Si₄₀C₄₄H₆₀ model of a-SiC:H at 42 at% H, reaction Si-H + H2O → Si-OH + H2 of one molecule with one Si-H bond, at one 1.48 Å bond picked as typical, with the attacked Si bonded to H at 1.48, C at 1.85, C at 1.87 and C at 1.89 Å, and the leaving H to 1 Si / PBE0-D3(BJ) on r²SCAN+rVV10 geometries (remark: the same calculation in r2SCAN+rVV10 missed its lab check on reaction energies; the glass is a bond-switching model) / overall reaction energy from the separated molecule and glass to the reacted glass and gaseous by-product (negative if exothermic) -0.72 eV